First-principles data

At the HSE06 hybrid DFT level, GaAlN2 (space group P3m1) shows a theoretical lowest direct bandgap of 3.92 eV.
According to a calculation of masses (PBEsol's bands fitted to HSE06's, without spin-orbit coupling), Ba₂HfSnO₆ (space group Fm-3m) (carriers: electrons) has a smallest HSE06 direct gap between the first and second conduction bands near the band edge of 0.50 eV.
According to r2SCAN+rVV10, Ra₂LaI₂Br₅ (space group P2₁/m) has a density ρ of 5.62 g/cc, a formation energy with respect to competing phases of 86 meV/atom and a cohesive energy per atom of 4.02 eV atom⁻¹.
At the r2SCAN+rVV10 level, CaBrCl (space group Pca2₁) shows a formation enthalpy of -2.5 eV atom⁻¹.
At the DFT (PBEsol) level, CaIr2Si2 (space group I4/mmm) shows a formation enthalpy of -1.0 eV atom⁻¹.
According to r2SCAN meta-GGA, TlBH4 (space group P63mc) has a dS/dΩ of the strongest Raman line within 1800–2800 cm⁻¹ of 555.5 10⁻⁹ per cm and steradian.
At the at 1064 nm, r2SCAN carried to HSE06's gap by Miller's rule level, Sr₂(BH₄)I₃ (space group P3m1) (wavelength: 1064) shows a largest phase-matchable effective SHG coefficient at 1064 nm of 1.28 pm/V, a phase-matched figure of merit d_eff²/n³ at 1064 nm of 0.298 pm²/V², a powder SHG coefficient at 1064 nm of 1.47 pm/V and a largest nonlinear optical coefficient d at 1064 nm with all waves polarised in the same direction of 3.03 pm/V.
According to an independent-particle absorption spectrum (r2SCAN, shifted to HSE06's gap), Th₃ZrO₈ (space group I-42m) has a threshold energy hν for an absorption coefficient of 1 per micron of 6.26 eV, an ion-clamped dielectric constant within the independent-particle approximation (IPA) of 4.23, a zero-frequency birefringence at the independent-particle level of 0.006, a static refractive index in the independent-particle approximation of 2.06, an optical birefringence at λ = 589 nm (provided ħω is below the direct bandgap) of 0.006 and an index of refraction at λ = 589 nm (if hν is below the direct bandgap) of 2.09.
At the r2SCAN, from the Fermi surface level, Zr2NbSi (space group I-4) shows a mean plasma frequency of 1.28 eV.
According to r2SCAN+rVV10, RbSnBi (space group P6₃mc) has a mean atomic volume of 40 Å³ per atom.
At the r2SCAN+rVV10 level, SrCoGe (space group P4/nmm) shows a mean atomic volume of 24 Å³ per atom.
At the at 0 K, r2SCAN level, LiVO3 (space group R3c) shows a largest component of the clamped Pockels tensor of 19.09 pm/V, a highest clamped EO figure of merit n³r of 226.6 pm/V and a clamped (n³r/ε)_max with ε along the field of 15.33 pm/V.
At the r2SCAN+D4 level, Sc(SCN)Cl₂ (space group P-1) shows a mean atomic volume of 23 Å³ per atom.
According to r2SCAN meta-GGA, BaCdSbH (space group P3m1) has a theoretical VBM–CBM gap of 1.4 eV.
At the r2SCAN meta-GGA level, LaY₂In (space group P4/mmm) shows a density ρ of 5.88 g/cc, a cohesive energy per atom of 3.98 eV atom⁻¹ and a Fermi-level density of states of 0.669 per eV per atom.
According to r2SCAN meta-GGA, RuOs₃AlSi₃ (space group R3) has a formation enthalpy of -0.5 eV atom⁻¹.
At the r2SCAN+rVV10 level, Cs₃Nb₂Cl₁₅ (space group P321) shows a magnetization M of 0.0 μB per atom.
At the PBEsol, for the best-conducting or the mean polarisation level, CaMgCd4 (space group F-43m) (wavelength: 300, thickness: 10) shows a lowest plasmon energy for the electric field along the most conductive direction or averaged over directions of 8.40 eV.
At the r2SCAN meta-GGA level, NbOBr₂ (space group C2) shows a magnetization M of 0.0 μB per atom.
At the anisotropic Eliashberg theory in PBEsol level, ScPd₂Be₂Al (space group Cmmm) shows a T_c obtained by solving the anisotropic Eliashberg equations of 4.2 K.
At the r2SCAN meta-GGA level, GaSeBr (space group P6₃mc) shows an average electron effective mass of 0.19 m_0.
According to r2SCAN meta-GGA, Ir₆GeP₂ (space group Immm) has a theoretical VBM–CBM gap of 0.0 eV.
At the r2SCAN meta-GGA level, Cs₂LiPS₄ (space group C2/c) shows a theoretical lowest direct bandgap of 3.19 eV.
According to r2SCAN, with polar phonons by Feynman's polaron, RbLiO (space group Pnma) has a Fröhlich polaron mass for electrons of 0.840 m_0.